Task: estimate the dielectric-dependent PBE0 result for the GaN/a-SiTiO4 interface (remark: a learned potential made the glass).
Answer: calculated insulator gap 6.580 eV

Task: estimate the dielectric-dependent PBE0 result for the GaN/a-Hf2P2O9 interface (remark: a learned potential made the glass).
Answer: calculated insulator gap 8.319 eV

Q: What does dielectric-dependent PBE0 give for the 1L MoTe2/a-Al0.9La0.1O1.5 interface (remark: a learned potential made the glass; this method failed its lab check)?
A: The calculated insulator gap is 7.063 eV.

Task: estimate the dielectric-dependent PBE0 result for the 1L WS2/a-PO2.14N0.24 interface (remark: a learned potential made the glass; this method failed its lab check).
Answer: calculated insulator gap 8.677 eV

Task: estimate the dielectric-dependent PBE0 result for the 4H-SiC/a-Ga0.6Ti0.4O1.7 interface (remark: a learned potential made the glass).
Answer: calculated insulator gap 5.566 eV

Q: What does dielectric-dependent PBE0 give for the GaN/a-DyO0.91N0.39 interface (remark: a learned potential made the glass; 4f levels left out)?
A: The calculated insulator gap is 3.223 eV.

Task: estimate the dielectric-dependent PBE0 result for the GaN/a-Ga0.9Ca0.1O1.45 interface (remark: a learned potential made the glass).
Answer: calculated insulator gap 4.862 eV

Q: What does dielectric-dependent PBE0 give for the 1L MoS2/a-La0.8Si0.2O0.97N0.42 interface (remark: a learned potential made the glass; this method failed its lab check)?
A: The calculated insulator gap is 3.723 eV.

Q: What does dielectric-dependent PBE0 give for the GaN/a-Er0.8Ba0.2O0.85N0.37 interface (remark: a learned potential made the glass; 4f levels left out)?
A: The calculated insulator gap is 3.316 eV.

Task: estimate the dielectric-dependent PBE0 result for amorphous Y0.6Al0.4O1.5 on Si (remark: a learned potential made the glass; this method failed its lab check).
Answer: calculated insulator gap 6.205 eV

Task: estimate the dielectric-dependent PBE0 result for the GaN/a-Zr0.6Si0.4O2 interface (remark: a learned potential made the glass).
Answer: calculated insulator gap 6.727 eV

Task: estimate the dielectric-dependent PBE0 result for the 4H-SiC/a-Al0.6Pr0.4O1.5 interface (remark: a learned potential made the glass; 4f levels left out).
Answer: calculated insulator gap 6.178 eV

Q: What does dielectric-dependent PBE0 give for the InGaAs2/a-Hf0.8Si0.2O2 interface (remark: a learned potential made the glass; this method failed its lab check)?
A: The calculated insulator gap is 6.599 eV.

Task: estimate the dielectric-dependent PBE0 result for the GaN/a-Nb2Si2O9 interface (remark: a learned potential made the glass).
Answer: calculated insulator gap 6.693 eV

Q: What does dielectric-dependent PBE0 give for amorphous La0.9Zr0.1O0.94N0.4 on GaN (remark: a learned potential made the glass)?
A: The calculated insulator gap is 3.145 eV.

Task: estimate the dielectric-dependent PBE0 result for the 4H-SiC/a-Ga0.8Si0.2O1.6 interface (remark: a learned potential made the glass).
Answer: calculated insulator gap 5.642 eV

Q: What does dielectric-dependent PBE0 give for the Si3Ge/a-Hf0.8Si0.2O2 interface (remark: a learned potential made the glass; this method failed its lab check)?
A: The calculated insulator gap is 6.599 eV.

Task: estimate the dielectric-dependent PBE0 result for the 4H-SiC/a-Sr0.8Mg0.2O interface (remark: a learned potential made the glass).
Answer: calculated insulator gap 4.582 eV

Task: estimate the dielectric-dependent PBE0 result for the GaN/a-Ga0.9Sr0.1O1.45 interface (remark: a learned potential made the glass).
Answer: calculated insulator gap 4.886 eV

Task: estimate the dielectric-dependent PBE0 result for the 4H-SiC/a-P0.9Sc0.1O2.4 interface (remark: a learned potential made the glass).
Answer: calculated insulator gap 9.117 eV

Q: What does dielectric-dependent PBE0 give for the InAs/a-BO0.91N0.39 interface (remark: a learned potential made the glass; this method failed its lab check)?
A: The calculated insulator gap is 8.107 eV.

Task: estimate the dielectric-dependent PBE0 result for the 1L MoTe2/a-LaO1.09N0.27 interface (remark: a learned potential made the glass; this method failed its lab check).
Answer: calculated insulator gap 3.208 eV

Q: What does dielectric-dependent PBE0 give for the GaN/a-Ho0.9Ga0.1O1.5 interface (remark: a learned potential made the glass; 4f levels left out)?
A: The calculated insulator gap is 5.514 eV.

Q: What does dielectric-dependent PBE0 give for the 4H-SiC/a-B0.8Si0.2O1.6 interface (remark: a learned potential made the glass)?
A: The calculated insulator gap is 10.384 eV.